Formula  System  Method  Remark  Result
dimerized Si(100)-(2×1), θ(H) = 1 ML, one H on every dimer atom  reaction Si-H* + SiMe3(OEt) → Si-SiMe3* + EtOH (ligand exchange on a hydrogen-ended surface), 1.18 nm² cell  r2SCAN+rVV10  -  zero-point energy correction to the activation energy from the adsorbed state 0.04 eV; change in the transition-state energy on including ZPE, versus separated reactants 0.04 eV; ZPE(adsorbed state before reaction) − ZPE(separated reactants) 0.00 eV; ZPE(separated products) − ZPE(separated reactants) 0.08 eV
amorphous SiO2 (4.1 OH/nm²)  etch step (*O)2SiF(OH) + HF(g) + NH3(g) → (*O)SiF2(OH) + *OH + NH3(g) (HF breaking the Si-O back bond, with NH3 as the proton's relay), at a site where one Si atom starts bonded to F at 1.59, O at 1.59, O at 1.61, O at 1.63 Å, 1.45 nm² cell  r2SCAN+rVV10  one patch of a glass that a learned potential made; one site of one small amorphous model; the reference surface relaxed to a lower form; the surface is metastable, as it has a lower form  zero-point correction to the activation barrier from the adsorbed state -0.02 eV; difference in zero-point vibrational energy between the transition state and the separated reactants 0.13 eV; ZPE correction to the coadsorption energy of the two reactant molecules before reaction 0.15 eV; ZPVE correction to ΔE_rxn (separated products relative to separated reactants) 0.08 eV